First-principles data

crystal & symmetry & case & functional & remark & result \\
\hline
YCuF6 & R-3m & - & PBEsol+DMFT & - & largest long-lived d-shell local moment in the paramagnetic state 1.782 μ_B; max. d-shell μ_inst 1.833 μ_B \\
Sn2TiMnGd & I-4m2 & - & PBEsol+DMFT & not the ground state & largest long-lived d-shell local moment in the paramagnetic state 2.649 μ_B; max. d-shell μ_inst 3.096 μ_B \\
Zr6VCrMn8 & I4/mmm & - & PBEsol+DMFT & - & largest long-lived d-shell local moment in the paramagnetic state 0.500 μ_B; max. d-shell μ_inst 2.123 μ_B; QP mass enhancement 1.503 \\
Co2Ca2N3 & C2/m & under 20 GPa & PBEsol+DMFT & - & largest long-lived d-shell local moment in the paramagnetic state 0.342 μ_B; max. d-shell μ_inst 1.599 μ_B; QP mass enhancement 1.429 \\